First-principles data

crystal, case, method, remark, result
Ge in place of one Ti atom 3.8 Å below the Si/Ti-terminated Ti5Si3(0001) surface, -, rev-vdW-DF2, -, height of Ge above the clean surface's top atoms -3.81 Å; displacement of Ge from the lattice site 0.04 Å; distance from Ge to the nearest Ti 2.51 Å; distance from Ge to the nearest Si 2.65 Å; Bader charge of Ge -0.41 e; largest displacement of a host atom 0.09 Å
one Ge atom replacing an Ti atom in the topmost plane of the C54-TiSi2(131) surface terminated by both Si and Ti, lattice constants ordered a < b < c, rev-vdW-DF2, -, height of Ge above the clean surface's top atoms -0.06 Å; displacement of Ge from the lattice site 0.08 Å; distance from Ge to the nearest Si 2.65 Å; distance from Ge to the nearest Ti 3.10 Å; Bader charge of Ge -0.09 e; largest displacement of a host atom 0.25 Å
Ge_Si defect 0.4 Å beneath the Sc-terminated (010) surface of ScSi, in the c < a < b setting, rev-vdW-DF2, "run without spin, though it may be magnetic", height of Ge above the clean surface's top atoms -0.25 Å; displacement of Ge from the lattice site 0.15 Å; distance from Ge to the nearest Si 2.59 Å; distance from Ge to the nearest Sc 2.74 Å; Bader charge of Ge -1.26 e; largest displacement of a host atom 0.03 Å